DFT results

r2SCAN shifted to the HSE06 gap run on AuAgBaF6 (space group C2) finished: calculated absorption onset energy minus bandgap = 0.16 eV, lowest photon energy with direct absorption coefficient α_dir ≥ 10 μm⁻¹ = 2.05 eV, η_max of an ideal 0.5 μm thick solar cell (direct transitions only) = 17.9 %
DFT-r2SCAN run on ZrK2Te3O12 (space group R-3m) finished: average net Bader charge per K atom = 0.93 e, average net Bader charge per Zr atom = 2.74 e, average net Bader charge per Te atom = 3.52 e, average net Bader charge per O atom = -1.26 e
r2SCAN+U shifted to the HSE06 gap run on VMnBiO5 (space group P-1) finished: RI at 589 nm (45° from the c axis) = 2.25, RI at 589 nm (vibration direction 44° from b) = 2.28, real part of the refractive index at 589 nm with the electric field 46° off the a axis = 2.32
DFT-r2SCAN run on HfSc4P5 (space group Immm) finished: C11 = 211 GPa, C12 = 40.3 GPa, C13 = 83.5 GPa, C22 = 260 GPa, C23 = 40.0 GPa, C33 = 210 GPa